DFT results

DFT-r2SCAN gives ReRuAlO6 [No. 102] a G of 124 GPa and a Young's modulus (Y) of 322 GPa.
DFT-r2SCAN predicts that Al3Ag4Cu2Li3 [No. 139] has a G of 39 GPa and a Young's modulus (Y) of 101 GPa.
DFT-r2SCAN gives Fe2ScB2 [No. 139] a G of 75 GPa and a Young's modulus (Y) of 202 GPa.
In the lab, CaMoO4 (I41/a) shows a shear modulus of 39.84 GPa (293 K, Hill average from single-crystal elastic constants) and a Young's modulus of 103 GPa. DFT-r2SCAN gives CaMoO4 [I41/amd] a G of 29 GPa and a Young's modulus (Y) of 79 GPa.
r²SCAN+rVV10 gives He2NiO2 [R-3m] a G of 20 GPa and a Young's modulus (Y) of 48 GPa.
DFT-r2SCAN predicts that Cu3AsS3 [No. 161] has a G of 21 GPa and a Young's modulus (Y) of 56 GPa.
DFT-r2SCAN gives MnP-type rhodium monogermanide a G of 64 GPa and a Young's modulus (Y) of 170 GPa.
DFT-r2SCAN predicts that Ba3Ti3O12B2 [No. 157] has a G of 48 GPa and a Young's modulus (Y) of 128 GPa.
DFT-r2SCAN gives FeNiBe2 [P4/mmm] a G of 103.8 GPa and a Young's modulus (Y) of 258 GPa.
DFT-r2SCAN predicts that Ni2LuB2 [No. 15] has a G of 73.5 GPa and a Young's modulus (Y) of 194 GPa.
DFT-r2SCAN predicts that ReCrMoB6 [No. 156] (non-spin-polarized) has a G of 257 GPa and a Young's modulus (Y) of 608 GPa.
DFT-r2SCAN gives InAu5 [No. 182] a G of 17 GPa and a Young's modulus (Y) of 48 GPa.
DFT-r2SCAN gives stannite Cu2HgSnSe4 [I-42m] a G of 22 GPa and a Young's modulus (Y) of 58 GPa.
r²SCAN+rVV10 predicts that RbS [No. 194] has a G of 10 GPa and a Young's modulus (Y) of 25 GPa.
DFT-r2SCAN gives delta-uranic oxide a G of 66 GPa and a Young's modulus (Y) of 174 GPa.
DFT-PBE gives wurtzite-derived zinc titanium nitride a G of 56 GPa and a Young's modulus (Y) of 150 GPa.
DFT-r2SCAN gives KWP2O8 [No. 12] a G of 26 GPa and a Young's modulus (Y) of 64 GPa.
r²SCAN+rVV10 predicts that Be3Eu3AsP2 [No. 189] has a G of 64.6 GPa and a Young's modulus (Y) of 151 GPa.
DFT-r2SCAN predicts that La4Cd2As5 [P-3m1] has a G of 36 GPa and a Young's modulus (Y) of 92 GPa.
DFT-r2SCAN gives Au2PdMn2 [No. 139] a G of 31 GPa and a Young's modulus (Y) of 85 GPa.
DFT-r2SCAN predicts that MnP-type PdSi [Pnma] has a G of 67 GPa and a Young's modulus (Y) of 176 GPa.
DFT-r2SCAN gives Mo3Zn2O8 [No. 160] (non-spin-polarized) a G of 58 GPa and a Young's modulus (Y) of 155 GPa.
r²SCAN+rVV10 predicts that Au8MgSb [No. 83] has a G of 24.7 GPa and a Young's modulus (Y) of 69.9 GPa.
r²SCAN+rVV10 predicts that TlAgTe [P213] has a G of 4.4 GPa and a Young's modulus (Y) of 12.7 GPa.
r²SCAN+rVV10 gives manganese(III) orthophosphate [No. 20] a G of 26.3 GPa and a Young's modulus (Y) of 63 GPa.
r²SCAN+rVV10 gives AuRb3Si4 [No. 59] a G of 13 GPa and a Young's modulus (Y) of 32 GPa.
r²SCAN+rVV10 predicts that Bi5TiCe3 [No. 193] has a G of 33 GPa and a Young's modulus (Y) of 84 GPa.
DFT-r2SCAN predicts that CaZnGa [P63/mmc] has a G of 38 GPa and a Young's modulus (Y) of 91 GPa.
DFT-r2SCAN predicts that Ru2LaP2 [No. 139] has a G of 68.5 GPa and a Young's modulus (Y) of 174 GPa.
DFT-r2SCAN predicts that Fe2Sr2OSe2F2 [No. 139] has a G of 40 GPa and a Young's modulus (Y) of 101 GPa.
r²SCAN+rVV10 predicts that LaOI [P4/nmm] has a G of 23 GPa and a Young's modulus (Y) of 56 GPa.
DFT-PBE gives ScNiBe2 [C2/m] a G of 55 GPa and a Young's modulus (Y) of 142 GPa.